CaInSCl (R3m) / evGW0@r2SCAN / calculated band gap: 3.59 eV